r2SCAN gives wurtzite LiF a reduction limit V<sub>red</sub> (vs. Li) of 0.00 V, a specific capacity for lithium removal in the first oxidation step of 1033 mAh/g and a theoretical Li capacity of the first reduction plateau of 0 mAh/g.